First-principles data

compound & case & functional & remark & ¹⁷O C_Q [MHz] & quadrupolar asymmetry parameter ηQ \\
\hline
amorphous InGaZnO4 of low density (4.75 g/cm³) & O atom (bonded to 2 In and 1 Zn; 3.98 Å from the defect) at an O vacancy holding one H (charge +1; as H on metal; the missing O was bonded to 2 In, 1 Ga and 1 Zn; nearest metals Ga at 2.0 Å, In at 2.0 Å, In at 2.5 Å, Zn at 2.8 Å and Zn at 3.5 Å) & r2SCAN meta-GGA & such values missed their lab check; a learned potential made the glass & 5.08 & 0.58 \\